ordered Na₀.₅Li₀.₅Pt₂Al₄ (space group R3̄m, No. 166) | DFT (r2SCAN) | density ρ 7.02 g/cm3 | formation energy with respect to competing phases 24 meV/atom | cohesion energy 4.73 eV atom⁻¹ | electronic density of states at the Fermi level N(EF) 0.35 per eV per atom
sodium metastannate (Na₂SnO₃) (space group C2/c, No. 15) | DFT (r2SCAN) | density ρ 4.90 g/cm3 | formation energy with respect to competing phases -107 meV/atom | cohesion energy 4.25 eV atom⁻¹
Ti₄Al₃Si (space group Pmma, No. 51) | DFT (r2SCAN) | density ρ 4.01 g/cm3 | formation energy with respect to competing phases 96 meV/atom | cohesion energy 4.74 eV atom⁻¹ | electronic density of states at the Fermi level N(EF) 0.69 per eV per atom
In₈SiAs₇HS₃₁ (space group P1, No. 1), spin-unpolarized | r²SCAN+rVV10 | density ρ 3.37 g/cm3 | cohesion energy 3.35 eV atom⁻¹
Mg5RhPd5Pb (space group P4/mmm) | DFT (r2SCAN) | density ρ 8.22 g/cm3 | formation energy with respect to competing phases 46 meV/atom | cohesion energy 3.69 eV atom⁻¹ | electronic density of states at the Fermi level N(EF) 0.42 per eV per atom
Sm₆Os₅Be₇ (space group P6₃/mcm, No. 193) | DFT (r2SCAN) | density ρ 10.65 g/cm3 | formation energy with respect to competing phases 141 meV/atom | electronic density of states at the Fermi level N(EF) 0.51 per eV per atom
ordered Cs₀.₅Li₀.₅CaTcO₅ (space group P4/nmm, No. 129) | DFT (r2SCAN) | density ρ 3.58 g/cm3 | formation energy with respect to competing phases 43 meV/atom | cohesion energy 5.10 eV atom⁻¹
Ti₈Ru₉Ir₇Ga₈H (space group Imm2, No. 44), spin-unpolarized | DFT (r2SCAN) | density ρ 11.77 g/cm3 | cohesion energy 5.94 eV atom⁻¹ | electronic density of states at the Fermi level N(EF) 0.047 per eV per atom
Cs₂BaIn₄B₄N₄ (space group P6̄m2, No. 187) | r²SCAN+rVV10 | density ρ 4.42 g/cm3 | formation energy with respect to competing phases 54 meV/atom | cohesion energy 4.82 eV atom⁻¹ | electronic density of states at the Fermi level N(EF) 0.38 per eV per atom
silicon monoselenide (SiSe) (space group Pnma, No. 62), spin-unpolarized | DFT (r2SCAN) | density ρ 3.84 g/cm3 | cohesion energy 3.56 eV atom⁻¹
K₂Zn₃Te₄ (space group Ibam, No. 72) | r²SCAN+rVV10 | density ρ 4.69 g/cm3 | cohesion energy 2.67 eV atom⁻¹
Fe10Si6B (space group P-31m) | DFT (r2SCAN) | density ρ 6.66 g/cm3 | formation energy with respect to competing phases 6 meV/atom | cohesion energy 5.02 eV atom⁻¹ | electronic density of states at the Fermi level N(EF) 0.51 per eV per atom
CsNb4O10 (space group P21/c) | DFT (r2SCAN) | density ρ 4.14 g/cm3 | formation energy with respect to competing phases 26 meV/atom | cohesion energy 6.48 eV atom⁻¹ | electronic density of states at the Fermi level N(EF) 0.15 per eV per atom
Zr2Ni7 (space group Fmmm) | DFT (r2SCAN) | density ρ 8.64 g/cm3 | cohesion energy 5.28 eV atom⁻¹ | electronic density of states at the Fermi level N(EF) 0.783 per eV per atom
Nd₂Ru₅B₄ (space group Fmmm, No. 69) | DFT (r2SCAN) | density ρ 8.97 g/cm3 | formation energy with respect to competing phases 32 meV/atom | electronic density of states at the Fermi level N(EF) 0.60 per eV per atom
cubic spinel germanium(IV) nitride | DFT (r2SCAN) | density ρ 6.52 g/cm3 | formation energy with respect to competing phases 98 meV/atom | cohesion energy 4.43 eV atom⁻¹ [experiment: density = 6.57 g/cm³ (γ, spinel)]
Hf6Ge7Se7 (space group P4/nmm) | r²SCAN+rVV10 | density ρ 9.33 g/cm3 | formation energy with respect to competing phases 70 meV/atom | cohesion energy 5.35 eV atom⁻¹ | electronic density of states at the Fermi level N(EF) 0.12 per eV per atom
Mn₂Fe₂GeAs (space group Pmma, No. 51) | DFT (r2SCAN) | density ρ 7.08 g/cm3 | formation energy with respect to competing phases 24 meV/atom | cohesion energy 3.98 eV atom⁻¹ | electronic density of states at the Fermi level N(EF) 0.33 per eV per atom
FeTi3TaO10 (space group P42nm) | r²SCAN+U | density ρ 5.57 g/cm3 | formation energy with respect to competing phases 15 meV/atom
cuprous phosphate (Cu₃PO₄) (space group Pmn2₁, No. 31) | r²SCAN+U+rVV10 | density ρ 5.45 g/cm3 | formation energy with respect to competing phases 46 meV/atom
RhPt₄Cu₂ (space group R3̄m, No. 166) | DFT (r2SCAN) | density ρ 16.96 g/cm3 | formation energy with respect to competing phases 40 meV/atom | cohesion energy 5.21 eV atom⁻¹ | electronic density of states at the Fermi level N(EF) 1.03 per eV per atom
Zr3Ni3Sb4 (space group I-43d) | DFT (r2SCAN) | density ρ 8.27 g/cm3 | formation energy with respect to competing phases 17 meV/atom | cohesion energy 4.82 eV atom⁻¹
Mg2InSbN4 (space group Pmn21) | DFT (r2SCAN) | density ρ 5.09 g/cm3 | formation energy with respect to competing phases 11 meV/atom | cohesion energy 3.88 eV atom⁻¹
KIr₄GaAl₂Ge (space group P4/nmm, No. 129) | DFT (r2SCAN) | density ρ 10.68 g/cm3 | formation energy with respect to competing phases 42 meV/atom | cohesion energy 5.45 eV atom⁻¹ | electronic density of states at the Fermi level N(EF) 0.23 per eV per atom
ordered MgTe₀.₂₅Se₀.₇₅ (space group R3̄m, No. 166) | r²SCAN+rVV10 | density ρ 4.42 g/cm3 | cohesion energy 3.56 eV atom⁻¹
Ni₃Pt₂In₂Ga₈ (space group R3̄m, No. 166) | DFT (r2SCAN) | density ρ 8.92 g/cm3 | formation energy with respect to competing phases 61 meV/atom | cohesion energy 3.93 eV atom⁻¹ | electronic density of states at the Fermi level N(EF) 0.37 per eV per atom
ZrSnO3 (space group R-3) | DFT (r2SCAN) | density ρ 4.70 g/cm3 | formation energy with respect to competing phases 136 meV/atom | cohesion energy 6.16 eV atom⁻¹
MgV₂Si₂₁O₄₈ (space group C2, No. 5) | r²SCAN+rVV10 | density ρ 2.71 g/cm3 | formation energy with respect to competing phases 36 meV/atom | cohesion energy 6.44 eV atom⁻¹
ordered In₂Se₁.₅S₁.₅ (space group I4₁md, No. 109) | r²SCAN+rVV10 | density ρ 5.08 g/cm3 | formation energy with respect to competing phases 17 meV/atom | cohesion energy 3.50 eV atom⁻¹
Al₃TaO₇ (space group P1̄, No. 2) | DFT (r2SCAN) | density ρ 5.89 g/cm3 | formation energy with respect to competing phases 65 meV/atom | cohesion energy 6.69 eV atom⁻¹
Sn₅O₆ (space group P2₁, No. 4) | DFT (r2SCAN) | density ρ 5.58 g/cm3 | formation energy with respect to competing phases 33 meV/atom | cohesion energy 4.53 eV atom⁻¹
NaBiS2 (space group C2/c) | r²SCAN+rVV10 | density ρ 5.27 g/cm3 | formation energy with respect to competing phases 21 meV/atom | cohesion energy 3.32 eV atom⁻¹